| compound | symmetry | functional | surface energy γ of the lowest-energy face in its most stable termination [J m⁻²] | work function Φ for the most stable facet and termination [eV] |
|---|---|---|---|---|
| LaNb₇Cr₁₆ | P4̄3m, No. 215 | r2SCAN meta-GGA | 1.08 | 2.29 |
| YHfN₂ | I4₁/amd, No. 141 | r2SCAN meta-GGA | 1.32 | 1.81 |